First-principles data

crystal & space group & case & expt. & theory & remark & result \\
\hline
Mg2Cd2TeS3 & Pm & - & - & GGA-PBEsol & doubtful: it relaxed to a cell whose proportions differ from the given one's by over 8% & mean electron effective mass 0.17 electron masses \\
HfIn & P4/nmm & - & - & r²SCAN & - & volume 23 Å³ per atom \\
Cs3Au2I & Immm & - & - & MACE-MPA-0+D3(BJ) (machine-learned potential) & - & formation energy -0.7 eV per atom \\
Li3ClI2 & Imm2 & +0.75% biaxial strain in the (001) plane & - & WC & - & energy relative to the unstrained cell 0.122 meV/atom; mean in-plane stress, positive in tension 0.088 GPa \\
K₂SiGeH₆ & Pm, no. 6 & - & - & r²SCAN & - & lowest optical phonon at the zone centre (negative if imaginary) 71.27 cm⁻¹; mean electronic relative permittivity 3.557; long-wavelength refractive index (mean over directions) 1.886 \\
zinc-blende gallium nitride & - & at 8 GPa & GaN (zincblende, F-43m) at ambient pressure: band gap = 3.3 eV (direct) & r²SCAN & - & calculated band gap 2.4 eV \\
GdOH & P4/nmm, no. 129 & - & - & GGA-PBEsol & without LO-TO splitting & highest zone-center phonon frequency 1206 cm⁻¹ \\
PtIn₂ & Fm-3m, no. 225 & - & - & LDA & - & density of states within about 0.2 eV of the Fermi level 0.387 states/eV per atom; mean Fermi velocity 11.16 10⁵ m/s \\
Hf2SnSb3 & P-4m2 & +0.75% biaxial strain in the (100) plane & - & HISS & - & volume 24 Å³ per atom \\
HfZrS₂Se₂ & C2/m, no. 12 & - & - & r2SCAN+rVV10 & - & volume 24 Å³ per atom \\
Co₄HfV₃ & Im-3m, no. 229 & - & - & HSE & - & calculated band gap 0.0 eV \\
HgZnSe₂ & Cm, no. 8 & at 4 GPa & - & r²SCAN & - & lattice constant a 13.56 Å; lattice constant b 4.065 Å; lattice constant c 7.159 Å; density 7.234 g/cm³; mean distance to the nearest neighbour 2.456 Å \\
Zn2SiO4 & Cmmm & - & - & SevenNet-0 (machine-learned potential) & without LO-TO splitting & highest zone-center phonon frequency 820 cm⁻¹ \\
SrNiCuZn & R3m, no. 160 & - & - & r²SCAN & - & density of states within about 0.2 eV of the Fermi level 0.449 states/eV per atom; mean Fermi velocity 5.247 10⁵ m/s; Drude plasma energy (mean over directions) 4.816 eV; Drude plasma energy (in the basal plane) 5.640 eV; resistivity times mean free path, ρλ (mean over directions) 14.07 10⁻¹⁶ Ω m²; resistivity times mean free path, ρλ (in the basal plane) 10.59 10⁻¹⁶ Ω m² \\
HfTi₃Si₂C₆ & P3m1, no. 156 & +1.5% biaxial strain parallel to (0001), zero out-of-plane strain & - & DD-PBE0 & - & calculated smallest direct gap 1.340 eV \\
TiAu₄ & I4/m, no. 87 & ε_[100] = +1.5%, uniaxial & - & GGA-PBEsol & without LO-TO splitting & highest zone-center phonon frequency 209 cm⁻¹ \\
Sb₄S₃SeTe₂ & R3m, no. 160 & - & - & PET-MAD-S 1.6+D3(BJ) (machine-learned potential) & without LO-TO splitting & highest zone-center phonon frequency 264 cm⁻¹ \\
Ta2IrPtCu2Al2 & P-4m2 & - & - & r²SCAN & - & calculated band gap 0.0 eV \\
BaTiN₂ & I-42d, no. 122 & - & - & GGA-PBEsol & without LO-TO splitting & highest zone-center phonon frequency 842 cm⁻¹ \\
InGa₃Ge₄O₁₄ & R-3m, no. 166 & - & - & HSE & - & highest zone-centre vibration of the computed cell 924.8 cm⁻¹ \\
NbO (niobium monoxide) & Pm-3m, no. 221 & ε_[111] = +1%, uniaxial & - & LDA & - & density of states within about 0.2 eV of the Fermi level 0.400 states/eV per atom; energy relative to the unstrained cell 1.043 meV/atom; uniaxial stress, positive in tension 2.884 GPa \\
TiWCu & P4/nmm, no. 129 & - & - & GGA-PBEsol & - & resistivity at 300 K 13 μΩ cm \\
MoAu₆Al & P4/mmm, no. 123 & - & - & r²SCAN & not the ground state & calculated band gap 0.0 eV \\
La4S2TeSeH4 & C2/m & -0.75% biaxial strain in the (010) plane & - & GGA-PBEsol & - & lowest optical phonon at the zone centre (negative if imaginary) 83.79 cm⁻¹; mean electronic relative permittivity 8.641; long-wavelength refractive index (mean over directions) 2.939 \\